DFT results

AlB3N3P (Cm), (010) surface, 4.2 Å film by HSE06@PBE → ionization potential 5.87 eV
Al$_{2}$SeS (R3m), 2D sheet, number of layers: 2 by PBE+D3(BJ) (remark: doubtful) → ionization potential 5.73 eV